First-principles data

Calculations on Nb replacing Hf paired with In replacing Hf (Nb_Hf–In_Hf) in baddeleyite-type HfO2 (charge +1, spin 1/2, about C1 symmetry, nucleus: O with 3 Hf at 2.04 to 2.19 Å, 2.71 Å from the atom with the most spin) with HSE (remark: the sign means little, as η is near 1) yield a quadrupole coupling eQVzz/h of ¹⁷O of -1.51 MHz and a field-gradient asymmetry η of 0.96.